Calculated properties

LiFe7Co16Sn7P (F-43m) by r2SCAN -> mass per unit volume 8.88 g cm⁻³, E$_{hull}$ (compound itself excluded from the hull) 71 meV atom⁻¹, cohesive energy E$_c$ 4.34 eV atom⁻¹, density of states at the Fermi energy 0.14 per eV per atom